Calculated properties

With rVV10, we obtain for Br2 I2 Zr1 [C2/c] an a of 13.03 angstrom, a unit-cell edge length b of 7.938 angstrom and a c-axis lattice parameter of 7.014 angstrom.
With LDA, we obtain for Zn substituting for Ga in a sheet of RhGaSe3 (1 in 4) (remark: doubtful) a work function of 5.68 eV.